First-principles data

tetragonal Nb-Ni-Zn compound NbNi2Zn3 (P4/mmm) / PET-OMat-S (machine-learned potential) / lowest q = 0 optical phonon frequency ν_opt (minus sign if imaginary): 113.0 1/cm
monoclinic ZnIn2GeN4 (Pm) / r2SCAN / lowest q = 0 optical phonon frequency ν_opt (minus sign if imaginary): 85.60 1/cm
InGa4AlSb6 (P3m1) / AM05 / average volume per atom: 29.9 Å^3/atom
trigonal TaNbS3Te (P3m1) / r²SCAN+D3(BJ) / average volume per atom: 21.2 Å^3/atom
tetragonal PdNiRh4La2B2 (I4/mmm) / MACE-MPA-0 (machine-learned potential) / S-wave velocity of the polycrystalline material: 2.153 km s⁻¹ / Debye temperature derived from elastic moduli: 289.1 K
LiRuIn2 (Fm-3m) / PBEsol+DMFT / largest paramagnetic-state d-shell local moment at long times: 0.127 μB / highest instantaneous on-site magnetic moment of the d electrons: 1.435 μB / quasiparticle mass renormalisation: 1.158
trigonal AlIn3P2As2 (P3m1), -4.5% uniaxial deformation along [1-100] / GFN1-xTB (tight binding) (remark: without LO-TO splitting) / highest optical phonon frequency at Γ: 388 1/cm
monoclinic V-Pd-Ni-Ru compound V2Pd8NiRu (C2/m), +2.4% [010] uniaxial strain, lateral dimensions fixed / HSE06 / DOS within ~0.4 eV of E_F: 0.715 states/eV per atom / E(ε) − E(0): 7.141 meV/atom / uniaxial stress (tension positive): 6.448 GPa
rhombohedral InYAgNaI6 (R3) / HSE06 / average volume per atom: 40.6 Å^3/atom
tetragonal Zr2N2O (I4/mmm) / HSE06 / elastic stiffness coefficient c33: 285.6 GPa / elastic stiffness coefficient c44: 19.94 GPa / polycrystalline Poisson's ratio ν (Hill average): 0.377 / longitudinal acoustic velocity (polycrystalline average): 7.158 km s⁻¹ / S-wave velocity of the polycrystalline material: 3.179 km s⁻¹ / Debye temperature derived from elastic moduli: 410.5 K
hexagonal Ti-Hf compound Ti3Hf (P63/mmc) / MS-PBEl / heat of formation: 0.01 eV per atom
Ti4PtLi (P4/mmm) / PET-OMat-S (machine-learned potential) / elastic stiffness coefficient c44: 49.28 GPa / polycrystalline Poisson's ratio ν (Hill average): 0.301 / longitudinal acoustic velocity (polycrystalline average): 4.007 km s⁻¹ / S-wave velocity of the polycrystalline material: 2.138 km s⁻¹ / Debye temperature derived from elastic moduli: 276.9 K
AuSnSb (F-43m) / PBEsol (remark: without LO-TO splitting) / highest optical phonon frequency at Γ: 101 1/cm
AgH4MoNS4 (I-4) / HSE06+D3 / lowest q = 0 optical phonon frequency ν_opt (minus sign if imaginary): -172.0 1/cm
AgAuCdSiS4 (I-4) / HSE06 / CBM effective mass: 0.20 mₑ
monoclinic AgCsAsCl6 (C2), +1% uniaxial deformation along [001] / r²SCAN+SOC (remark: doubtful: the average over energy may be far from the value at the Fermi level itself, and can even change the other way) / DOS within ~0.2 eV of E_F: 0.583 states/eV per atom
bcc Ta, +1.2% uniaxial deformation along [111] / HSE06 / DOS within ~0.2 eV of E_F: 1.080 states/eV per atom / average electron speed at the Fermi level: 6.999 10⁵ m/s / E(ε) − E(0): 1.485 meV/atom / uniaxial stress (tension positive): 2.430 GPa
cubic Ni-Pd-Ga-Al compound NiPdGaAl (F-43m) / PBEsol / heat of formation: -0.61 eV per atom
δ-Al3Pd2, under an applied pressure of 3 GPa / HSE06 / lowest q = 0 optical phonon frequency ν_opt (minus sign if imaginary): 154.8 1/cm
Sr2RuH6 (Fm-3m), +3% biaxial strain in the (001) plane / PBEsol (remark: without LO-TO splitting) / highest optical phonon frequency at Γ: 1764 1/cm
trigonal strontium zinc germanide SrZn2Ge2 (P-3m1) / HSE12 / DOS within ~0.2 eV of E_F: 0.306 states/eV per atom
orthorhombic Sc-Ti-W compound ScTiW (Imma) / vdW-DF3-opt2 / DOS within ~0.2 eV of E_F: 2.068 states/eV per atom
RhPt2Zn4 (I4/mmm) / r2SCAN / electron-phonon resistivity at 300 K: 9.6 μΩ·cm
BaZnCd3 (I4mm) / MS1 / DOS within ~0.2 eV of E_F: 0.650 states/eV per atom